| Crystal | Symmetry | System | Method | Remark | Result |
|---|---|---|---|---|---|
| monoclinic CdHgZn$_{2}$Se$_{2}$Te$_{2}$ | Pm | superlattice, 1/1 stacking | RPBE | - | hole mass (harmonic mean over directions) 0.122 m_e |
| HCdOBr | P63mc | - | DFT (PBE) | - | hole mass (harmonic mean over directions) 1.087 m_e |
| zircon-type BTaO$_{4}$ | - | - | DFT (PBEsol) | - | hole mass (harmonic mean over directions) 1.831 m_e |
| monoclinic HfZrGeSiO$_{8}$ | P2 | superlattice, 2/2 stacking | DFT (r2SCAN) | - | hole mass (harmonic mean over directions) 1.542 m_e |
| rock-salt SrSe | - | - | DFT-LDA | - | hole mass (harmonic mean over directions) 0.377 m_e |
| monoclinic Al2GaInO6 | Pm, no. 6 | (2,2) superlattice | optB86b-vdW | doubtful | hole mass (harmonic mean over directions) 1.358 m_e |
| monoclinic Sn4TeSeS6 | C2, no. 5 | (1,1) superlattice | GLLB-SC | doubtful | hole mass (harmonic mean over directions) 1.204 m_e |
| monoclinic Mg$_{2}$CdZnSe$_{2}$S$_{2}$ | C2/m | superlattice, 2/2 stacking | GLLB-SC | - | hole mass (harmonic mean over directions) 0.508 m_e |
| orthorhombic RbLaZr$_{2}$O$_{6}$ | Amm2 | - | DFT (PBEsol) | - | hole mass (harmonic mean over directions) 1.394 m_e |
| monoclinic Zn$_{4}$Se$_{2}$TeS | Pm | superlattice, 2/2 stacking | optB88-vdW | - | hole mass (harmonic mean over directions) 0.261 m_e |
| tetragonal Y$_{2}$TaNbO$_{8}$ | P-4m2 | superlattice, 1/1 stacking | DFT (PBEsol) | - | hole mass (harmonic mean over directions) 2.831 m_e |
| rhombohedral AgTaO$_{3}$ | R-3c | - | DFT (PBE) | - | hole mass (harmonic mean over directions) 1.935 m_e |
| trigonal Al$_{4}$SbAs$_{3}$ | P3m1 | - | PW91 | - | hole mass (harmonic mean over directions) 0.264 m_e |
| tetragonal Ba$_{2}$ZrTiO$_{6}$ | P4/mmm | superlattice, 1/1 stacking | PBE+U | doubtful | hole mass (harmonic mean over directions) 1.191 m_e |
| rhombohedral LiBiO$_{3}$ | R-3c | - | DFT (PBE) | doubtful | hole mass (harmonic mean over directions) 3.103 m_e |
| orthorhombic Al$_{2}$SbAs | Pmn2$_{1}$ | superlattice, 2/2 stacking | DFT (PBE) | - | hole mass (harmonic mean over directions) 0.337 m_e; shear modulus (Hill average) 33.56 GPa; Young's modulus (Hill average) 84.16 GPa; Poisson's ratio (Hill average) 0.254; Vickers hardness (empirical estimate) 5.067 GPa; longitudinal speed of sound in a polycrystal 5.111 km/s |
| orthorhombic In$_{2}$GaP$_{2}$As | Imm2 | - | MS2 | - | hole mass (harmonic mean over directions) 0.169 m_e |
| hexagonal HCdOCl | P6$_{3}$mc | - | DFT (PBEsol) | doubtful | hole mass (harmonic mean over directions) 1.563 m_e |
| Be4IBr6Cl | Pm | 1 + 1 superlattice | r2SCAN+D3(BJ) | doubtful | hole mass (harmonic mean over directions) 3.631 m_e |
| LaLu2AlO6 | R3 | - | DFT (PBEsol) | - | hole mass (harmonic mean over directions) 2.520 m_e |
| monoclinic Al$_{3}$Ga$_{3}$Sb$_{2}$As$_{4}$ | Pm | superlattice, 1/1 stacking | DFT (r2SCAN) | doubtful: the gap is so narrow that the bands may be inverted | hole mass (harmonic mean over directions) 0.142 m_e |
| tetragonal SrO$_{2}$ | I4/mmm | - | DFT (PBE) | doubtful | hole mass (harmonic mean over directions) 2.547 m_e |
| h-ScN | P6$_{3}$/mmc | - | DFT (PBE) | - | hole mass (harmonic mean over directions) 0.341 m_e |
| CsCl-type RbBr | Pm-3m | - | r2SCAN+SOC | doubtful | hole mass (harmonic mean over directions) 1.246 m_e |